When the reaction Ir(EtCp)(cod)* + O* → Ir(cyclo[C(CHCH3)CHCHCHCH])(cod)* + OH* on Ir(211) (cod: 1,5-cyclooctadiene) is calculated with RPBE//rev-vdW-DF2 (remark: an adsorbate's ring lies on the surface, and has nearly left its metal; a lower path, on which other bonds change too, may exist; the barrier may be far too high, as the path may not begin at the reactant's lowest pose), the activation barrier from the separately adsorbed reactants is 1.60 eV.
When the elementary step RhCl(PF₃)₂* + Al* → Rh(PF₃)₂* + AlCl* on Rh(211) is calculated with r²SCAN+rVV10//rev-vdW-DF2 (remark: the same calculation in rev-vdW-DF2 missed its lab check; a bond is so stretched that an adsorbate may be little more than its pieces; the barrier may be far too high, as the path may not begin at the reactant's lowest pose; the path may not begin at the reactant's pose; the slab's lower magnetic state isn't used; further bonds break past the saddle), the activation barrier from the separately adsorbed reactants is 0.79 eV.
We ran RPBE//rev-vdW-DF2 on the reaction MoCp(CO)2(NO)* + O* → Mo(cyclo[CCHCHCHCH])(CO)2(NO)* + OH* on Mo(110) precovered with 4.6 O per nm² (1.75 nm² cell) (remark: the barrier may be too high, as the path starts above the reactants' lowest state) and found that its activation barrier from the separately adsorbed reactants is 3.03 eV.